Computed values

Task: estimate the r²SCAN+DMFT at 600 K result for orthorhombic perovskite SrRhO3.
Answer: magnetic-ion share of the DMFT DOS at the gap edge where that share is smaller (0 if gapless or if a wide band sets the gap) 0.00 %

Task: estimate the PBEsol+DMFT at 600 K with a fixed double counting result for Ti4Mn6AlGe [Amm2, orthorhombic].
Answer: magnetic-ion share of the DMFT DOS at the gap edge where that share is smaller (0 if gapless or if a wide band sets the gap) 0.00 %

Task: estimate the r²SCAN+DMFT at 600 K with U = 6.7 eV, J = 0.82 eV and a fixed double counting result for HfMn4P2 [P4_2/mnm, tetragonal] (u: 6.7, j: 0.82, double counting: fixed, bands: r2scan, kelvin: 600).
Answer: magnetic-ion share of the DMFT DOS at the gap edge where that share is smaller (0 if gapless or if a wide band sets the gap) 0.00 %

Task: estimate the PBEsol+DMFT at 600 K result for V2B2O5 [P-1, triclinic] (double counting: following, bands: pbesol, kelvin: 600).
Answer: magnetic-ion share of the DMFT DOS at the gap edge where that share is smaller (0 if gapless or if a wide band sets the gap) 60 %